[transition-state theory on optB88-vdW//r2SCAN+rVV10] a-SiO2 slab with 4.1 surface OH per nm², reaction [C2H3O2]* + HfCp2Cl2 → Cl* + [C2H3O2]Hf(C5H5)2Cl (HfCp2Cl2 = dichlorobis(cyclopentadienyl)hafnium) at a full inhibitor layer of acetic acid (bound by AcOH + OH* → C2H3O2* + H2O; 3.4 per nm²), less one molecule per cell,, in-plane cell area 1.45 nm², pressure of the gas 10 Pa (remark: not checked against measurements; one patch of a glass that a learned potential made; the slab has a lower form; with estimated vibrations): log10 of the rate constant of the reaction from the adsorbed state in s⁻¹ (250 °C) = -10.7
[transition-state theory on HSE06-D3(BJ)//r2SCAN+rVV10] amorphous Si3N4 film surface with NH2 and NH site densities of 4.3 and 4.3 nm⁻², respectively, reaction Ru(dmbd)(CO)3 → RuC9H10O3(NH2)* (in which the surface's Si-N bond parts, with what it took from the surface in brackets; Ru(dmbd)(CO)3 = tricarbonyl(2,3-dimethylbutadiene)ruthenium) at a full inhibitor layer of butanal (bound by butanal → C4H8O*; 0.9 per nm²), in-plane cell area 1.16 nm², pressure of the gas 10 Pa (remark: not checked against measurements; its edge-sharing tetrahedra may be unusually reactive; one patch of a glass that a learned potential made; the slab has a lower form; with estimated vibrations): log10 of the rate constant of the reaction from the adsorbed state in s⁻¹ (250 °C) = -1.9
[transition-state theory on optB88-vdW//r2SCAN+rVV10] bare Ru(0001), reaction Hf(NMe2)4 → Hf(NMe2)3* + NMe2* (Hf(NMe2)4 = tetrakis(dimethylamido)hafnium) at a full inhibitor layer of diethyl sulfide (bound by Et2S → C2H5S* + C2H5*; 2.5 per nm²), 1.57 nm² cell, gas at 10 Pa (remark: not checked against measurements; an unconfirmed saddle; the inhibitors move aside, over an unknown barrier; with estimated vibrations): log10 of the rate constant of the reaction from the adsorbed state in s⁻¹ (250 °C) = -5.0
[transition-state theory on rev-vdW-DF2//r2SCAN+rVV10] a-HfO2 slab with 6.7 surface OH per nm², reaction HfCl4 → HfCl3* + Cl*, in-plane cell area 1.19 nm², pressure of the gas 10 Pa (remark: this method missed its lab check on sticking probabilities; one patch of a glass that a learned potential made): log10 of the rate constant of the reaction from the adsorbed state in s⁻¹ (250 °C) = 5.9